[r2SCAN+D3(BJ)] NbMoSe4 (R3m): lattice constant a = 3.383 Å, lattice constant c = 38.27 Å
[DFT-r2SCAN] monoclinic ordered CdSe₀.₅Te₀.₅ (#6): lattice constant a = 7.776 Å, lattice constant b = 4.497 Å, lattice constant c = 11.00 Å
[r2SCAN+D3(BJ)] trigonal ordered Hf₀.₈Zr₀.₂S₁.₆Te₀.₄ (#156), Se_S defect (site 2 of 8), 1 in every 24 substituted: lattice constant a = 3.696 Å, lattice constant c = 30.54 Å, mean distance from the doped site to its 3 nearest neighbours = 2.677 Å, change in volume per atom = 0.466 %
[DFT-r2SCAN] monoclinic ordered Ga₂.₅Al₀.₅N₂As (#8), P_N defect (site 2 of 4), 1 in every 12 substituted: lattice constant a = 12.97 Å, lattice constant b = 3.481 Å, lattice constant c = 8.218 Å, mean distance from the doped site to its 4 nearest neighbours = 2.342 Å, change in volume per atom = 3.015 %